Formula, Symmetry, Case, Theory, Remark, Net p spin on the atom (in its PAW sphere) [electrons]
HfSiO4, I41/amd, "Cu on Hf's site, charge 0, spin 3/2, about Cs symmetry, nucleus: O with 1 Si at 1.62 Å, 1 Cu at 2.18 Å and 1 Hf at 2.21 Å, 2.18 Å from the atom with the most spin, mean of 2 alike", hybrid DFT (HSE06), "a lower, rearranged state exists; the ground state is unsure", 0.063
wurtzite AlN, "P6_3mc, hexagonal", "pair made of a magnesium dopant on an aluminum site and the nitrogen vacancy (Mg_Al–V_N), charge -1, spin 1/2, about Cs symmetry, nucleus: N with 4 Al at 1.88 to 1.90 Å, 1.9 Å from the atom with the most spin, mean of 2 alike", hybrid DFT (HSE06), -, 0.013
alpha-Al2O3, R-3c, "Cl on O's site next to Si on Al's site, charge +1, spin 1/2, about C1 symmetry, nucleus: O with 3 Al at 1.80 to 1.94 Å, 2.42 Å from the atom with the most spin", hybrid DFT (HSE06), this charge is never the stable one, 0.049
monoclinic HfO2, "P2_1/c, monoclinic", "pair made of a silicon dopant on a hafnium site and a silicon dopant on a hafnium site (Si_Hf–Si_Hf), charge -1, spin 1/2, about C1 symmetry, nucleus: O with 3 Hf at 2.11 to 2.21 Å, 2.59 Å from the atom with the most spin", hybrid DFT (HSE06), this charge is never the stable one, 0.032
HfZrO4, Pc, "Y on Hf's site next to Y on Zr's site, polar orthorhombic phase, Hf and Zr in alternate (001) planes, charge -1, spin 1/2, about C1 symmetry, nucleus: O with 2 Hf at 2.05 to 2.28 Å and 1 Zr at 2.18 Å, 2.36 Å from the atom with the most spin", hybrid DFT (HSE06), this charge is never the stable one, 0.227
hexagonal La2O3, "P-3m1, trigonal", "pair made of a germanium dopant on a lanthanum site and a silicon dopant on a lanthanum site (Ge_La–Si_La), charge +1, spin 1/2, about C1 symmetry, nucleus: O with 1 Ge at 1.87 Å and 5 La at 2.76 to 3.01 Å, 1.87 Å from the atom with the most spin", hybrid DFT (HSE06), this charge is never the stable one, 0.111
alpha-quartz SiO2, "P3_221, trigonal", "pair made of a hafnium dopant on a silicon site and a zirconium dopant on a silicon site (Hf_Si–Zr_Si), charge +1, spin 1/2, about C1 symmetry, nucleus: O with 1 Si at 1.62 Å and 1 Zr at 1.93 Å, 2.48 Å from the atom with the most spin", hybrid DFT (HSE06), -, 0.057
baddeleyite (ZrO2), -, "pair made of a nitrogen dopant on an oxygen site and a tantalum dopant on a zirconium site (N_O–Ta_Zr), charge +1, spin 1/2, on the O site with 3 Zr at a mean 2.09 Å, about C1 symmetry, nucleus: O with 3 Zr at 2.06 to 2.15 Å, 2.82 Å from the atom with the most spin", hybrid DFT (HSE06), this charge is never the stable one, 0.018